First-principles data

* rock-salt yttrium monosulfide (space group No. 225), tellurium on the sulfur site (Te$_\text{S}$), on 1 of 16 sublattice sites: SCAN average DOS within approximately ±0.4 eV of the Fermi level 0.453 states/eV per atom
* LaPtSbO$_{6}$(11$\bar{2}$0) surface (space group No. 149), film thickness 5.3 Å: DFT (PBEsol) electron affinity χ 5.23 eV
* Cu$_{3}$Si$_{2}$ (space group No. 166): DFT (PBEsol) average DOS within approximately ±0.2 eV of the Fermi level 0.255 states/eV per atom
* RuNi$_{3}$Al$_{4}$(110) surface (space group No. 123), film thickness 6.2 Å: r2SCAN+rVV10 work function Φ 4.87 eV
* Nb$_{2}$RhCo$_{2}$ (space group No. 127): HSE06 hybrid DFT average DOS within approximately ±0.4 eV of the Fermi level 0.425 states/eV per atom
* Pd$_{6}$Zn$_{2}$B (space group No. 225): DFT (PBEsol) mean atomic volume 13.8 A^3/atom
* potassium dithiomolybdate (K$_{2}$MoO$_{2}$S$_{2}$) (space group No. 15), (001) surface plane, film thickness 4.1 Å: HSEsol+SOC calculated minimum direct band gap 3.562 eV
* NaSrCuF$_{6}$ (space group No. 149): r2SCAN meta-GGA unit cell dimension a 5.436 angstrom, c 5.064 angstrom